DFT results

At the DFT-r2SCAN level, VB3 [P63/mmc] shows a modulus of elasticity in shear of 237 GPa and an elastic modulus (E) of 553 GPa.

At the r2SCAN+U level, monoclinic RbBaBiF$_6$ [Cc] shows a modulus of elasticity in shear of 19 GPa and an elastic modulus (E) of 49 GPa.

According to DFT-r2SCAN, Ba9Pd6O2 [P-62m] has a modulus of elasticity in shear of 10 GPa and an elastic modulus (E) of 28 GPa.

At the DFT-r2SCAN level, Al2W3N6 [P63/mcm] shows a modulus of elasticity in shear of 216 GPa and an elastic modulus (E) of 523 GPa.

According to DFT-r2SCAN, tetragonal Ni$_2$RhAu$_2$Zn$_3$Al [I4mm] has a modulus of elasticity in shear of 50 GPa and an elastic modulus (E) of 136 GPa.

According to DFT-r2SCAN, tetragonal CsCu$_6$P$_2$ [P4/mmm] has a modulus of elasticity in shear of 21 GPa and an elastic modulus (E) of 56 GPa.

According to r2SCAN+rVV10, orthorhombic Sr$_2$BiO$_4$ [Pbam] has a modulus of elasticity in shear of 49 GPa and an elastic modulus (E) of 127 GPa.

At the DFT-r2SCAN level, ZnHf2O5 [Cmcm] shows a modulus of elasticity in shear of 59 GPa and an elastic modulus (E) of 157 GPa.

At the DFT-r2SCAN level, orthorhombic CeNiGa [Pnma] shows a modulus of elasticity in shear of 31 GPa and an elastic modulus (E) of 80 GPa.

According to DFT-r2SCAN, Sc9GaN9 [P4/mmm] has a modulus of elasticity in shear of 141 GPa and an elastic modulus (E) of 336 GPa.

At the DFT-r2SCAN level, Co₄ZnB₄ [Immm, No. 71] shows a modulus of elasticity in shear of 119 GPa and an elastic modulus (E) of 304 GPa.

At the r2SCAN+rVV10 level, cubic RbTcO$_3$ [Pm-3m] shows a modulus of elasticity in shear of 131 GPa and an elastic modulus (E) of 322 GPa.

At the r2SCAN+rVV10 level, monoclinic SnOF$_2$ [C2/c] shows a modulus of elasticity in shear of 43 GPa and an elastic modulus (E) of 101 GPa.

According to r2SCAN+rVV10, monoclinic Sc$_2$Ge$_3$Br$_{12}$ [Pm] has a modulus of elasticity in shear of 9 GPa and an elastic modulus (E) of 24 GPa.

At the r2SCAN+rVV10 level, orthorhombic Sc$_4$MgSb$_4$Te [Immm] shows a modulus of elasticity in shear of 38 GPa and an elastic modulus (E) of 97 GPa.

According to r2SCAN+rVV10, hexagonal LiGeSi$_2$As$_3$ [P6$_3$/m] has a modulus of elasticity in shear of 10 GPa and an elastic modulus (E) of 27 GPa.

According to r2SCAN+rVV10, Y6BeC5 [P63/mcm] has a modulus of elasticity in shear of 67 GPa and an elastic modulus (E) of 167 GPa.

At the r2SCAN+rVV10 level, tetragonal Na$_7$TlCl$_8$ [P4/mmm] shows a modulus of elasticity in shear of 14 GPa and an elastic modulus (E) of 37 GPa.

According to DFT-PBEsol, orthorhombic KPtP [Pnma] has a modulus of elasticity in shear of 24 GPa and an elastic modulus (E) of 63 GPa.

At the DFT-r2SCAN level, tetragonal Cu$_8$Si [I4/mmm] shows a modulus of elasticity in shear of 53 GPa and an elastic modulus (E) of 145 GPa.

At the r2SCAN+rVV10 level, hexagonal BeZn$_{15}$ [P-6m2] shows a modulus of elasticity in shear of 52 GPa and an elastic modulus (E) of 131 GPa.

At the r2SCAN+U level, orthorhombic Rb$_2$CoTe$_3$O$_{12}$ [Pmna] shows a modulus of elasticity in shear of 85 GPa and an elastic modulus (E) of 208 GPa.

At the DFT-r2SCAN level, ScMn6Ge6 [P6/mmm] shows a modulus of elasticity in shear of 101 GPa and an elastic modulus (E) of 244 GPa.

At the DFT-r2SCAN level, cubic Mg$_3$CdS$_4$ [P-43m] shows a modulus of elasticity in shear of 20 GPa and an elastic modulus (E) of 54 GPa.

At the r2SCAN+rVV10 level, In4GeTe3S [Pa-3] shows a modulus of elasticity in shear of 21 GPa and an elastic modulus (E) of 52 GPa.

According to DFT-r2SCAN, orthorhombic La$_2$MgTeSe$_3$ [Pnma] has a modulus of elasticity in shear of 12 GPa and an elastic modulus (E) of 33 GPa.

According to DFT-r2SCAN, MnSn2 [I4/mcm] has a modulus of elasticity in shear of 42 GPa and an elastic modulus (E) of 101 GPa.

At the r2SCAN+rVV10 level, SnGe9 [P-1] shows a modulus of elasticity in shear of 51 GPa and an elastic modulus (E) of 122 GPa.

According to DFT-r2SCAN, tetragonal Fe$_3$Rh [P4/nmm] has a modulus of elasticity in shear of 69 GPa and an elastic modulus (E) of 184 GPa.

At the DFT-PBEsol level, BaPd [P63/mmc] shows a modulus of elasticity in shear of 16 GPa and an elastic modulus (E) of 43 GPa.

According to DFT-r2SCAN, cubic Li$_4$BrCl$_3$ [Pm-3m] has a modulus of elasticity in shear of 22 GPa and an elastic modulus (E) of 54 GPa.

According to DFT-PBEsol, cubic WMn$_2$Be [Fm-3m] has a modulus of elasticity in shear of 107 GPa and an elastic modulus (E) of 282 GPa.